Simulation summary

hexagonal Sn$_3$CoIr$_2$Sc$_3$ (P-62m, No. 189), Nb dopant on a Sc site, 1 of 9 replaced by HSE03 (remark: doubtful) => DOS within ~0.4 eV of E$_F$ 0.163 states/eV per atom, net spin magnetic moment per cell 2.051 μ_B, maximum atom-resolved spin moment 1.122 μ_B